Calculated properties

Cs3KLi4O4 [P1, #1] / DFT (PBEsol) / lowest zone-center optical phonon frequency (negative if imaginary) 21.46 cm⁻¹ / orientationally averaged electronic relative permittivity ε_r,∞ 2.982 / direction-averaged n(0) 1.727